DFT results

[HSE06 on r²SCAN geometries] amorphous gallium zinc oxide with an atomic Ga:Zn ratio of 1:1, Ga atom (bonded to 4 O; 2.68 Å from the defect) at an O vacancy holding one H (charge +1; as H on metal; the missing O was bonded to 2 Ga and 1 Zn; nearest metals Ga at 1.8 Å, Ga at 2.7 Å, Zn at 3.0 Å, Zn at 3.5 Å and Ga at 3.6 Å) (remark: such values missed their lab check; a learned potential made the glass): ⁷¹Ga NMR quadrupolar coupling parameter C_Q = 34.4 MHz
[r²SCAN+rVV10//rev-vdW-DF2] Al(CH3)2Cl adsorption on Al-terminated θ-phase CuAl2(001) bearing 2.2 preadsorbed 1-dimethylamino-2-propoxide ligands per nm², 1.83 nm² cell, dmap: 1-dimethylamino-2-propoxide (remark: the same calculation in rev-vdW-DF2 missed its lab check on clean surfaces; the surface itself rearranges; the clean surface's cell may differ in width; it binds differently on the clean surface): change in E_ads with respect to the pristine surface (positive = less strongly bound) = -0.07 eV
[r²SCAN molecular dynamics] β-Si3N4(0001) functionalized with 6.0 Si–H bonds per nm² and 6.0 NH per nm², one impact of a neutral 50 eV Ar atom, target at 0 K, bombarded at normal incidence, line of incidence 0.10 Å from H (0.6 Å above the surface) and 0.53 Å from N (0.2 Å deep), depth zero at the highest host atom, negative on the vacuum side (remark: one trajectory, not a mean): projectile KE after 24.1 fs = 16.27 eV, projectile KE after 31.8 fs = 11.55 eV, projectile KE after 97.2 fs = 1.68 eV, projectile KE after 151.9 fs = 2.70 eV, projectile KE after 185.1 fs = 2.97 eV, projectile KE after 232.1 fs = 3.31 eV
[r²SCAN+rVV10] tetragonal-phase (P4mm) PbTiO3(001) with NbO2-terminated SrNbO3(001) top and bottom contacts shorted together, 17 cation planes thick, ending in PbO, cubic perovskite SrNbO3 strained to fit the film, started as one domain, polarity named as it started, planes counted from the interface that the polarization points away from (remark: not checked against measurements; the film split into two opposed domains, so its polarization and field are only means; the relaxation didn't fully converge): local density of states at the Fermi energy in cation plane 13 = 0.016 per eV per cation, local density of states at the Fermi energy in cation plane 14 = 0.85 per eV per cation, local density of states at the Fermi energy in cation plane 15 = 0.0089 per eV per cation, local density of states at the Fermi energy in cation plane 16 = 0.51 per eV per cation, local density of states at the Fermi energy in cation plane 17 = 0.0069 per eV per cation